Calculated properties

| compound | symmetry | system | functional | energy relative to the unstrained cell [meV/atom] | uniaxial stress, positive in tension [GPa] |
|---|---|---|---|---|---|
| ScGaAl2N4 | P3m1 | -0.5% axial strain in the [0001] direction | SCAN | 0.224 | -1.213 |
| Ga7AlS8 | P3m1 | +1% uniaxial strain along [11-20], other dimensions held | rVV10 | 0.733 | 1.039 |